First-principles data

| compound | space group | case | method | remark | result |
|---|---|---|---|---|---|
| GaAl₄P₂As₃ (100) | I4̄m2 | 5.9 Å slab | HISS | - | CBM depth below vacuum 4.91 eV |
| copper germanide Cu₅Ge | Cmmm | (100) surface, 3.6 Å slab | HISS | - | theoretical electronic band gap 0.00 eV |
| In2SnTe | I-42d | - | hybrid DFT (HSE06) | - | theoretical E_LUMO − E_HOMO 0.188 eV |
| BaMnFeAs2 | I-4m2 | (100) surface, 7.9 Å film | HSE03 | doubtful: it includes the strain energy of another functional's geometry | specific surface energy 0.77 J/m2 |
| yttrium ruthenium phosphide YRu₄P₂ | P4₂/mnm | (001) surface, 7.5 Å slab | HSE12s | - | work function φ 4.22 eV |
| yttrium gold silicide YAuSi | P31m | neutral Y vacancy, 27-atom supercell, elemental reference states | DFT-PBEsol | - | formation enthalpy 3.92 eV |
| MnGeS₄ | C2/m | - | PBEsol+DMFT | - | maximum long-time d-shell magnetic moment in the paramagnetic phase 2.973 μ_B; largest instantaneous d-shell magnetic moment 3.234 μ_B |
| Sc₄SiAsS₂ | P2/m | neutral Si vacancy, 32-atom supercell | DFT (LDA) | - | electronic density of states near the Fermi level (within about 0.4 eV) 0.364 states/eV per atom |
| Zr₄SnC₂Sb | P6̄m2 | neutral Zr vacancy (site 1 of 2), 32-atom supercell, elemental reference states | DFT (r2SCAN) | doubtful | formation enthalpy 3.91 eV |
| YAu₄Sn intermetallic | P4/mmm | (101) surface, 13.5 Å slab | DFT-PBEsol | - | work function φ 4.60 eV |
| ordered In₀.₅Ga₀.₅F₃ | R3̄ | Cd incorporated on the In sublattice, 1 in every 4 substituted | r²SCAN+D3(BJ) | - | net magnetic moment of the simulation cell (spin only) 1 μ_B; largest on-site spin moment 0.178 μ_B |
| indium tin telluride InSnTe | R3̄m | - | rev-vdW-DF2 | - | V/N 36.6 Å³/atom |
| Sc₃PdGa₅ intermetallic | P6̄2m | Pb incorporated on the Ga sublattice (12-fold site), doped with 10% lead | DFT (r2SCAN) | - | a 6.756 Å; lattice constant c 4.119 Å; avg. dopant–NN distance (12 neighbors) 3.006 Å; lattice volume change on a per-atom basis 3.748 % |
| La₅RuSn₂ intermetallic | Pbam | (010) surface, 12.5 Å slab | hybrid DFT (HSE06) | doubtful: it includes the strain energy of another functional's geometry | specific surface energy 0.84 J/m2 |
| MgPbSe2 | P-1 | neutral Se vacancy (next to 3 Mg and 3 Pb), 32-atom cell | SCAN0 | doubtful | theoretical width of the largest electronic gap close to EF 1.067 eV |
| anti-post-perovskite V₃PN (110) | - | 5.9 Å slab | DFT (r2SCAN) | - | average nearest-neighbor distance 1.981 Å; distance between the top and bottom atomic planes of the slab 5.043 Å; minimum atomic pair distance r_min 1.862 Å |
| SnAt₂ | P6₃mc | 2D form, 2 monolayers | r²SCAN+rVV10 | - | average nearest-neighbor distance 3.263 Å; out-of-plane distance between the outermost atoms 11.14 Å; mean interlayer spacing ⟨d⟩ 7.242 Å |
| cubic pyrochlore Ca₂Ta₂O₇ | - | Co incorporated on the Ca sublattice, 1 in every 8 substituted | DSH | doubtful | theoretical width of the largest electronic gap close to EF 4.850 eV |
| ordered MgSe₀.₅Te₀.₅ (112̄0) | P3m1 | 8.8 Å slab | hybrid DFT (HSE06) | - | specific surface energy 0.33 J/m2 |
| YHf₂Rh₃ intermetallic | P4/mmm | (101) surface, 9.2 Å slab | DFT (LDA) | doubtful: it includes the strain energy of another functional's geometry | specific surface energy 2.16 J/m2 |
| LT-TiPtGe | - | Ta incorporated on the Ge sublattice, 1 in every 8 substituted | AM05 | doubtful: the moment doesn't fit the electron count, so bands are partly filled on this k-mesh | net magnetic moment of the simulation cell (spin only) 0.844 μ_B; largest on-site spin moment 0.189 μ_B |
| iron cobalt silicide Fe₃Co₄Si | I4/mmm | neutral Co vacancy, 32-atom supercell, elemental reference states | r²SCAN+rVV10 | doubtful: it includes the strain energy of another functional's geometry | formation enthalpy 1.82 eV |
| ZnB₂CrO₆ | R3̄ | neutral B on the Zn site, 40-atom supercell, elemental reference states | DFT (r2SCAN) | - | formation enthalpy -0.18 eV |
| Sn₄S₃SeTe₄ | P3m1 | - | r²SCAN+D3(BJ) | - | a 3.912 Å; lattice constant c 25.25 Å |
| Y₅RuAg₄ intermetallic | - | film, in (101) orientation,, ~10 Å thick, indexed on the ordered crystal's axes | DFT-PBEsol | - | a 3.500 Å; unit-cell parameter b 18.40 Å; average nearest-neighbor distance 2.936 Å; out-of-plane distance between the outermost atoms 9.925 Å |
| W₂RuNi intermetallic | I4/mmm | (100) surface, 7.6 Å slab | rev-vdW-DF2 | - | work function φ 4.84 eV |
| yttrium scandium gallium nitride Y₂Sc₅GaN₈ | C222 | neutral interstitial N, 32-atom supercell | DFT (r2SCAN) | doubtful: the result may have an error that comes from the set-up or the analysis | largest on-site spin moment 0.222 μ_B |
| Ge₂Si₅C | P3m1 | neutral C on the Si site (site 4 of 5), 32-atom supercell, elemental reference states | DFT (r2SCAN) | - | formation enthalpy 1.19 eV |
| palladium rhodium selenide PdRhSe₃ | R3̄ | (101̄0) surface, 7.3 Å slab | r²SCAN+SOC | - | electronic density of states near the Fermi level (within about 0.2 eV) 0.536 states/eV per atom |
| PuOsB4 | Cmmm | (010) surface, 14.1 Å film | DFT (LDA) | not the ground state | electronic density of states near the Fermi level (within about 0.2 eV) 1.103 states/eV per atom; near-EF spin polarization 75.65 %; largest on-site spin moment 4.223 μ_B |
| ordered Sr₀.₇₅Ca₀.₂₅O | Pm3̄m | - | r²SCAN50 | - | theoretical width of the largest electronic gap close to EF 8.102 eV; theoretical E_LUMO − E_HOMO 8.102 eV |
| platinum bismuth telluride Pt₂BiTe₃ | P3̄m1 | neutral Te on the Bi site, 36-atom supercell | DFT-PBEsol | - | electronic density of states near the Fermi level (within about 0.4 eV) 0.407 states/eV per atom |